Simulation summary

Al2SiTe (#122) / GGA-PBEsol / enthalpy of formation -0.09 eV atom⁻¹
Sc5PBi3As (#44) / GGA-PBEsol / enthalpy of formation -0.98 eV atom⁻¹